{"compound": "rhombohedral AlSiS", "space_group": "R-3m", "system": "+0.75% biaxial strain in the (0001) plane", "method": "LDA", "V/N [Å^3/atom]": 21.1}
{"compound": "rhombohedral Ag4SrP2", "space_group": "R-3m", "method": "SCAN", "remark": "doubtful: it includes the strain energy of another functional's geometry", "E_form [eV atom⁻¹]": -0.33}
{"compound": "tetragonal RhFe2Mn", "space_group": "I4/mmm", "method": "PBEsol", "remark": "doubtful", "total magnetic moment per atom [μB/atom]": 0.50}
{"compound": "hexagonal strontium nickelate", "space_group": "P63mc", "method": "PBEsol", "hole effective mass mh* harmonically averaged over directions [m_e]": 3.719, "polycrystalline shear modulus in the Voigt-Reuss-Hill approximation [GPa]": 25.48, "Hill-averaged Young's modulus [GPa]": 69.39, "elastic stiffness constant C11 [GPa]": 165.8, "elastic stiffness constant C12 [GPa]": 51.87}
{"compound": "orthorhombic InZr3B4", "space_group": "Pmmm", "method": "vdW-DF-cx", "remark": "doubtful: it includes the strain energy of another functional's geometry", "E_form [eV atom⁻¹]": -0.81}
{"compound": "tetragonal GaCd2CuSe4", "space_group": "I-4", "system": "-2.4% biaxial strain in the (110) plane", "method": "HSE06", "remark": "without LO-TO splitting", "highest phonon wavenumber at q = 0 (without LO–TO splitting) [cm-1]": 253}
{"compound": "hexagonal ZnPtLa", "space_group": "P63/mmc", "method": "SevenNet-l3i5 (machine-learned potential)", "remark": "doubtful: it relaxed to a cell whose proportions differ from the given one's by over 8%", "elastic stiffness constant C44 [GPa]": 15.12, "Poisson's ratio (Hill)": 0.433, "isotropic aggregate VP [km/s]": 3.210, "polycrystalline shear wave velocity [km/s]": 1.102, "Debye temperature derived from elastic moduli [K]": 132.5}
{"compound": "trigonal Al4In2P3Sb3", "space_group": "P3m1", "system": "-3% biaxial strain in the (11-20) plane", "method": "PBEsol", "ΔE vs. the undeformed cell [meV per atom]": 16.91, "mean in-plane normal stress in the tension-positive convention [GPa]": -3.303}